DFT results

With HSE06, we obtain for Pb3Bi2Te6 in #166 a theoretical direct band gap of 1.035 eV.
With HSE06, we obtain for Cs2SrSn2Se2S2 in #12 a theoretical direct band gap of 1.702 eV.